In3BP2As2 in Cmm2 by HSE06 → theoretical minimum direct band gap 1.139 eV
lead magnesium tungstate in P2_1/c by PBEsol → median energy of optical transitions 5.272 eV
Cs2CdSbH in P2_1/m, lattice parameters set to Cs2CdAsH values by HSE12s → strong-absorption edge at α = 10 × 10⁴ cm⁻¹ 2.143 eV, reflectivity at 589 nm 27.96 %, index of refraction n for 589 nm light 3.197, optical constant k at λ = 589 nm 0.370, index of refraction n for 193 nm light 1.608, optical constant k at λ = 193 nm 1.391
La3Ru2Sn3 in C2/m by PET-OMat-S (machine-learned potential) → volume 26.3 Å^3/atom